Calculated properties

crystal; symmetry; system; functional; result
CrNiF6; R-3; -; vdW-DF-cx; largest atomic spin magnetic moment 1.905 Bohr magnetons
Ag3Ca3SbP2; P-6; on the lattice of Ca3Ag3AsP2; r²SCAN; wavenumber of the lowest-lying optical phonon at the Brillouin zone centre (negative if imaginary) 70.11 cm^-1
Cr3Ge; Fm-3m; +1% biaxial strain in the (111) plane; LDA (VWN); "electronic DOS in a window of about ±0.2 eV centered on the Fermi energy 1.075 states/eV per atom; mean carrier speed at the Fermi energy 2.447 10⁵ m/s; spin polarization P close to the Fermi level -5.98 %; largest atomic spin magnetic moment 0.576 Bohr magnetons"
Al6AsP5; Cm; +1% uniaxial strain along [001]; GGA-PBEsol; electron effective mass 0.32 m0